Q: What does r²SCAN give for an O atom (bonded to 2 In, 1 Ga and 1 Zn; 3.70 Å from the defect) at interstitial H (charge +1; as a hydroxyl; nearest metals Zn at 2.5 Å, Zn at 2.5 Å, In at 2.6 Å, In at 2.8 Å and In at 3.1 Å) in InGaZnO4 (amorphous) (remark: not checked against measurements; a learned potential made the glass; includes a lasting rearrangement of the glass; without the cell's charged background, about 0.2 eV higher per unit of positive charge; with the core hole its sign may differ)?
A: The ΔE_B(O 1s, initial state) with respect to the pristine-film O average is 0.49 eV and the initial-state contribution to the O 1s binding energy shift, referenced to the same atom with no defect present is 0.01 eV.